DFT results

When CoNi3Si8 in Cmmm (+1.5% uniaxial strain along [001]) is calculated with PBE, the density of states within about 0.4 eV of the Fermi level is 0.218 states/eV per atom, the energy relative to the unstrained cell is 1.737 meV/atom and the uniaxial stress, positive in tension is 2.746 GPa.

We ran BLYP on ordered Cd$_{0.2}$Zn$_{0.8}$S in R3m and found that its volume is 22.8 Å³ per atom.

When Al2 Ce1 O6 Pb1 in R32 (-3.6% (0001) biaxial strain) is calculated with PBE, the volume is 10.5 Å³ per atom.

When 10H-ZnS in P6$_{3}$mc is calculated with r2SCAN+rVV10, the calculated smallest direct gap is 2.756 eV. Experimentally, ZnS (sphalerite, F-43m) has a band gap of 3.7 eV (0 K).

When MgCoO2 in R-3m is calculated with vdW-DF2, the density of states at the Fermi level is 0.724 states/eV per atom, the mean Fermi velocity is 1.188 10⁵ m/s, the spin polarisation near the Fermi level is -100 % and the largest spin moment on one atom is 2.568 μB.

When PbTiN2 in R-3m (at 8 GPa) is calculated with LDA, the volume is 11.9 Å³ per atom.

When NaLiNb2S6 in R32 is calculated with PBE, the formation energy is -0.89 eV per atom.

When Co1 Lu4 Sn8 in Pmm2 is calculated with PBE, the net magnetic moment is 0.00 μB per atom.